Simulation summary

orthorhombic V₂SnMoO₈ [#71] by LAK (remark: doubtful: it includes the strain energy of another functional's geometry) -> energy of mixing from V3MoO8 and Sn3MoO8 in the Immm structure -11.10 meV/atom